| compound | symmetry | functional | remark | formation energy per atom [eV/atom] |
|---|---|---|---|---|
| tetragonal BiAlO2S | P4mm | HSE06 | doubtful: it includes the strain energy of another functional's geometry | -1.68 |